According to dielectric-dependent r2SCAN hybrid on r2SCAN geometries, the perfect 0° (screw) dislocation in cubic AlAs (aluminum arsenide) (space group F-43m) (Burgers vector 1/2⟨110⟩, line along ⟨110⟩, lowest core structure found, dipole array with cores 19 Å apart) (remark: the same calculation in HSE06 missed its lab check) has an energy of the highest occupied state above the bulk valence band maximum, taken over both cores, for a bulk band gap of 2.35 eV of 0.65 eV and a lowest empty electronic level of the two cores, referenced to the bulk E<sub>v</sub> (E<sub>g</sub>,bulk = 2.35 eV) of 2.09 eV.